DFT results

r²SCAN+rVV10 predicts that a surface O atom (bonded to Ti, and to Ti of the adsorbate; 0.1 Å above the adsorbate-free surface's top heavy atom; one of 2 alike) beside the adsorbed product of the step (O)2Ti(NMe2)2* + H2O → (O)2Ti(NMe2)(OH)* + HNMe2 (earlier: Ti(NMe2)4 binds at O-H and loses NMe2 as HNMe2, then the grafted group loses NMe2 as HNMe2 to another O-H) on hydroxylated anatase TiO2(001), with 4.7 terminal OH per nm² (coverage 0.78 per nm²) (remark: the real surface's full reconstruction is left out; one NMe2 had taken a further hydrogen beforehand, which the equation doesn't show; the product may have lower forms) has a length of the O–Ti bond of 1.84 Å and a r(O_surf–Ti_ads) of 1.76 Å.